Calculated properties

At the r²SCAN+U level, Ti14Mg5Li3Si2O32 in P1 shows a bulk modulus of 141 GPa.
At the r²SCAN+rVV10 level, In9Mg in R-3m shows a mean surface energy of the equilibrium shape of 0.53 J/m², a share of the equilibrium shape on its main form of face of 40 %, a flatness of the equilibrium shape of 1, an elongation of the equilibrium shape of 1, a sphericity of the equilibrium shape of 0.93 and a formation energy of a 5 nm particle of 0.091 eV per atom.
According to r²SCAN, ZnH2O in P3m1 has a computed band gap of 2.67 eV.
At the HSE level, CdBi2Se4 in Fd-3m shows a computed band gap of 0.97 eV.
According to r²SCAN, ThMg2Ca2Ge3O12 in I-42d has a formation energy of -2.80 eV/atom.
At the r²SCAN+rVV10 level, Ga3In3Zn4As6Te4 in Pc shows a formation energy of -0.44 eV/atom.
According to GGA-PBEsol, KLu2Sc3Ir4Au2 in P4/mmm has a density of 12.42 g/cm³, an energy above competing phases of 65 meV/atom and a states at Fermi level of 0.31 per eV per atom.
At the r²SCAN level, the (10-1) surface of CoRuP2 in P21/m (no spin) shows a work function of 5.18 eV.
At the r²SCAN level, a dilute Cu dopant in Mo4W5Ta3 in C2/m shows a heat of solution of Cu of 1.84 eV, a heat of solution of Cu at saturation of 1.84 eV, a change of volume by one atom of Cu of -4.9 Å³ and an excess of the heat at saturation over that from the element of 0.00 eV.
According to r²SCAN, the (211) surface of Ir4Ca3Ge13 in Pm-3n has a surface energy of 1.12 J/m2.
At the r²SCAN level, Y4Ni3Ge in Pmm2 shows a formation energy of -0.53 eV/atom.
According to r²SCAN+rVV10, Zn2CdI5 in C2/m has a volume of 36.0 Å³/atom.